Q: What does TASK give for O4Sc2Zn in Fd-3m?
A: The theoretical energy difference ΔEg between the smallest direct and fundamental band gaps in TASK is 0.00 eV.